Simulation summary

transition-state theory on rev-vdW-DF2//r²SCAN+rVV10 run on pristine W(110), reaction Y(MeCp)3 → C18H20Y* + H* (by C-H scission; Y(MeCp)3 = tris(methylcyclopentadienyl)yttrium), in-plane cell area 1.13 nm², pressure of the gas 10 Pa (remark: this method missed its lab check on sticking probabilities; crowded by its periodic images; the adsorbed molecule has a nearly broken bond) finished: log₁₀ of the net reaction rate per surface site (s⁻¹) at 150 °C, side reactions ignored = 4.2, log₁₀ of the net reaction rate per surface site (s⁻¹) at 250 °C, side reactions ignored = 4.1, log₁₀ of the net reaction rate per surface site (s⁻¹) at 350 °C, side reactions ignored = 4.1, log₁₀ of the net reaction rate per surface site (s⁻¹) at 450 °C, side reactions ignored = 4.0
transition-state theory on ωB97M-V//r²SCAN+rVV10 run on alpha-cristobalite SiO2(101) with 4.9 surface OCH3 sites/nm², reaction C-H* + RuO4 → C-(RuO4·H)*, in-plane cell area 1.63 nm², pressure of the gas 10 Pa (remark: r2SCAN+rVV10 missed its lab check on sticking probabilities; its electronic state is in doubt) finished: log₁₀ of the net reaction rate per surface site (s⁻¹) at 150 °C, side reactions ignored = -6.2, log₁₀ of the net reaction rate per surface site (s⁻¹) at 250 °C, side reactions ignored = -5.1, log₁₀ of the net reaction rate per surface site (s⁻¹) at 350 °C, side reactions ignored = -4.3, log₁₀ of the net reaction rate per surface site (s⁻¹) at 450 °C, side reactions ignored = -3.7
transition-state theory on rev-vdW-DF2//r²SCAN+rVV10 run on amorphous HfO2 with 6.7 OH per nm², reaction Mo(cht)(CO)3 → Mo(cht)(CO)2* + CO (Mo(cht)(CO)3 = tricarbonyl(cycloheptatriene)molybdenum), 1.19 nm² cell, gas at 10 Pa (remark: this method missed its lab check on sticking probabilities; one patch of a glass that a learned potential made; the saddle may be that of another motion) finished: log₁₀ of the net reaction rate per surface site (s⁻¹) at 150 °C, side reactions ignored = -13.2, log₁₀ of the net reaction rate per surface site (s⁻¹) at 250 °C, side reactions ignored = -11.2, log₁₀ of the net reaction rate per surface site (s⁻¹) at 350 °C, side reactions ignored = -9.8, log₁₀ of the net reaction rate per surface site (s⁻¹) at 450 °C, side reactions ignored = -8.7
transition-state theory on optB88-vdW//r²SCAN+rVV10 run on pristine Ru(0001), reaction Ru(tmm)(CO)3 → Ru(tmm)(CO)2* + CO* (Ru(tmm)(CO)3 = tricarbonyl(trimethylenemethane)ruthenium) at a full inhibitor layer of butyltrihydroxysilane (bound by Si(nBu)(OH)3 → SiC4H11O3* + ½ H2; 5.1 per nm²), in-plane cell area 1.57 nm², pressure of the gas 10 Pa (remark: not checked against measurements; a structure isn't fully relaxed; from a constrained structure, not a true saddle; the final products' energy is unknown; the inhibitors move aside, over an unknown barrier; with estimated vibrations) finished: log₁₀ of the net reaction rate per surface site (s⁻¹) at 150 °C, side reactions ignored = -65.1, log₁₀ of the net reaction rate per surface site (s⁻¹) at 250 °C, side reactions ignored = -52.9, log₁₀ of the net reaction rate per surface site (s⁻¹) at 350 °C, side reactions ignored = -44.6